Computed values

Crystal & Space group & System & Method & Remark & Result & observed \\
\hline
RbNa5As2 & P3m1 & - & DFT (r2SCAN) & doubtful: the gap is so narrow that the bands may be inverted & hole mass (harmonic mean over directions) 0.871 m_e & - \\
cristobalite-type GeO$_2$ & P4$_1$2$_1$2, no. 92 & under uniaxial strain of -0.8% in the [110] direction & PBEsol+D3(BJ) & - & hole mass (harmonic mean over directions) 2.437 m_e; energy relative to the unstrained cell 0.118 meV/atom; uniaxial stress, positive in tension -0.160 GPa & - \\
C6H4F4Br2Bi2 & P-1 & - & r2SCAN+D3(BJ)-ATM & doubtful & hole mass (harmonic mean over directions) 1.852 m_e & - \\
Al1 B1 N1 P1 & C2/m, no. 12 & under 10 GPa pressure & vdW-DF2 & - & hole mass (harmonic mean over directions) 0.738 m_e & - \\
Ba1 Br1 H1 Se1 & P6$_3$mc, no. 186 & - & DFT (r2SCAN) & - & hole mass (harmonic mean over directions) 1.682 m_e; shear modulus (Hill average) 4.15 GPa; Young's modulus (Hill average) 11.48 GPa; elastic constant C11 26.73 GPa; elastic constant C12 24.66 GPa & - \\
Na1 Nb1 O6 Pb1 Sr1 & F$\bar{4}$3m, no. 216 & - & DFT (PBEsol) & doubtful & hole mass (harmonic mean over directions) 1.497 m_e & - \\
Na2TlPSe4 & I-42m & on the lattice of Na2TlPS4 & DFT (r2SCAN) & - & hole mass (harmonic mean over directions) 0.546 m_e & - \\
Al5 As5 In1 P1 & P3m1, no. 156 & - & r2SCAN+D3(BJ) & - & hole mass (harmonic mean over directions) 0.318 m_e & - \\
Mg1 Pb4 S3 Se2 & I4mm, no. 107 & shear strain of +1.5% between the [100] and [001] directions & DFT (PBEsol) & doubtful & hole mass (harmonic mean over directions) 0.240 m_e & - \\
Bi2 Ca1 O6 Ti1 & R3, no. 146 & under 16 GPa pressure & AM05 & - & hole mass (harmonic mean over directions) 0.998 m_e & - \\
Ga2 Mg1 O4 & Pnma, no. 62 & shear strain of +2.25% between the [100] and [010] directions & DFT (PBEsol) & - & hole mass (harmonic mean over directions) 3.028 m_e; energy relative to the unstrained cell 0.830 meV/atom; shear stress 1.247 GPa & - \\
zinc-blende MgTe & - & under 3 GPa pressure & MGGAC & - & hole mass (harmonic mean over directions) 0.531 m_e & - \\
Mg2 Pb1 Se4 Zn1 & Pm, no. 6 & - & DFT (PBEsol) & doubtful & hole mass (harmonic mean over directions) 0.424 m_e & - \\
InBiTa2O8 & I-4 & on the lattice of InBiV2O8 & mBJ & - & hole mass (harmonic mean over directions) 2.432 m_e & - \\
C$_4$H$_8$Cl$_2$N$_8$Zn & P2$_1$/c, no. 14 & - & DFT (LDA) & - & hole mass (harmonic mean over directions) 6.987 m_e & - \\
HfGeSi2O8 & P3 & - & DFT (PBEsol) & doubtful & hole mass (harmonic mean over directions) 2.380 m_e & - \\
Al6BAs7 & R3m & +1.5% biaxial strain in the (0001) plane & DFT (PBEsol) & doubtful: the gap is so narrow that the bands may be inverted & hole mass (harmonic mean over directions) 0.154 m_e & - \\
Nb2 Rb3 S11 & C2/c, no. 15 & in the K$_3$Nb$_2$S$_{11}$ lattice & hybrid DFT (HSE06) & doubtful & hole mass (harmonic mean over directions) 8.031 m_e & - \\
Br6 Os1 Tl1 & R$\bar{3}$m, no. 166 & under uniaxial strain of -1.5% in the [11$\bar{2}$0] direction & DFT (PBEsol) & doubtful & hole mass (harmonic mean over directions) 1.189 m_e & - \\
wurtzite ZnTe & P63mc & +1% uniaxial strain along [11-20] & DFT (LDA) & - & hole mass (harmonic mean over directions) 0.239 m_e; energy relative to the unstrained cell 0.519 meV/atom; uniaxial stress, positive in tension 0.595 GPa & unstrained ZnTe (zincblende, F-43m): hole mass 0.65 m_e (300 K) \\
NaBaHgBi & F-43m & +1% biaxial strain in the (111) plane & vdW-DF-C09 & doubtful & hole mass (harmonic mean over directions) 0.209 m_e & - \\
LN-type ZnSnO$_3$ & - & - & hybrid DFT (HSE06) & doubtful & hole mass (harmonic mean over directions) 2.405 m_e & - \\
C2 Cl1 N1 O1 & P$\bar{1}$, no. 2 & under 0.5 GPa pressure & rev-vdW-DF2 & doubtful & hole mass (harmonic mean over directions) 4.001 m_e & - \\
O7 S1 Si4 & R3, no. 146 & - & DFT (PBEsol) & - & hole mass (harmonic mean over directions) 1.321 m_e & - \\
KCO2H & Cmcm & -2% biaxial strain in the (100) plane & AM05 & doubtful & hole mass (harmonic mean over directions) 2.969 m_e & - \\
K1 O3 Ta1 & Cmmm, no. 65 & - & AM05 & - & hole mass (harmonic mean over directions) 2.027 m_e & - \\
Ba3La3InO9 & R3 & - & DFT (r2SCAN) & doubtful & hole mass (harmonic mean over directions) 2.233 m_e & - \\
Br5 Cs1 Sn2 & I4/mcm, no. 140 & under uniaxial strain of +1.5% in the [110] direction & DFT (PBEsol) & doubtful & hole mass (harmonic mean over directions) 1.634 m_e & - \\
Br5 Cs2 In1 & P4/mmm, no. 123 & - & PBEsol+D3(BJ) & doubtful & hole mass (harmonic mean over directions) 1.321 m_e & - \\
ScAg3As2O8 & C2/m & +1.6% biaxial strain in the (100) plane & hybrid DFT (HSE06) & doubtful & hole mass (harmonic mean over directions) 2.523 m_e & - \\
Ga1 Na1 S1 Te1 & Ima2, no. 46 & under 4.5 GPa pressure & LAK & - & hole mass (harmonic mean over directions) 0.840 m_e & - \\
Ga1 N8 Sc1 Y6 & P2/m, no. 10 & biaxial ε$_∥$ = +1.5%, (001) plane & DFT (PBEsol) & doubtful: the gap is so narrow that the bands may be inverted & hole mass (harmonic mean over directions) 0.369 m_e & - \\